Calculated properties

BaRh2Zn2 (I4/mmm) by vdW-DF3-opt2 => calculated band gap 0.0 eV
Y2PdGa2 (C2/m), (010) surface, 8.6 Å film by HSE06 hybrid DFT => calculated band gap 0.0 eV
Ti4RuAlN2 (P-6m2), (11-20) surface, 7.3 Å film by r2SCAN meta-GGA => calculated band gap 0.0 eV
Mo5Al3 (I4/mcm), (0 0 1) slab, film 4.4 angstroms in thickness by DFT (PBEsol) => calculated band gap 0.0 eV
ScInSi2O7 (Imma) by DD-RSH-CAM => calculated band gap 5.9 eV
Cd2HgS2Se (Imm2), (0 1 0) slab, film 4.2 angstroms in thickness by r2SCAN+D3(BJ) => calculated band gap 1.9 eV
Fe3Al2 (Fdd2), (100) surface, 8.6 Å film by HSE06 hybrid DFT => calculated band gap 0.0 eV
Zr4N5, thin (100)-oriented layer, ~11 Å thick, outermost N replaced by P by SOGGA => calculated band gap 0.0 eV